Calculated properties

Crystal	Symmetry	Case	Theory	Remark	Result
Hf4SO7	#1	+2% uniaxial strain along [010]	LDA	-	mean electron mass 1.58 electron masses
Ti2Nb3CrN6	#156	+1% uniaxial strain along [11-20]	PBEsol	-	net moment 0.2 μB per atom
lonsdaleite (C)	-	+2% biaxial strain in the (0001) plane, other dimensions held	PBEsol	-	mean distance to the nearest neighbour 1.559 Å; shortest distance from C to its first shell of neighbours 1.559 Å; longest distance from C to its first shell of neighbours 1.561 Å
InGa2P3	#156	-1.2% biaxial strain in the (11-20) plane	rSCAN	-	calculated band gap 1.3 eV
Li3Ag3Sn2	R3m	+0.5% uniaxial strain along [1-100]	PBE	-	density of states within about 0.2 eV of the Fermi level 0.260 states/eV per atom; energy relative to the unstrained cell -0.121 meV/atom; uniaxial stress, positive in tension -0.143 GPa
SrTiO2Se	Pmm2	-	PBEsol	-	energy of formation -2.4 eV per atom
GdPd3	#221	+1.6% biaxial strain in the (110) plane	PBE	-	mean Fermi velocity 4.957 10⁵ m/s; largest spin moment on one atom 7.070 μB
TiSiO4	#65	on the lattice of GeSiO4	PBEsol	without LO-TO splitting	top optical phonon 924 cm⁻¹
GaAl7As4Sb4	#8	+3% biaxial strain in the (100) plane	PBEsol	-	energy relative to the unstrained cell 18.52 meV/atom; mean in-plane stress, positive in tension 3.667 GPa
LiAuTe	P63/mmc	-	PBE+D3(BJ)	doubtful: it relaxed to a cell whose proportions differ from the given one's by over 8%; without LO-TO splitting	top optical phonon 280 cm⁻¹
Si3C2Sn	P3m1	at 2 GPa	rev-vdW-DF2	-	volume 15 Å³ per atom
BaSrTi2O6	#225	-1% uniaxial strain along [001]	PBE	-	energy relative to the unstrained cell 1.071 meV/atom; uniaxial stress, positive in tension -2.554 GPa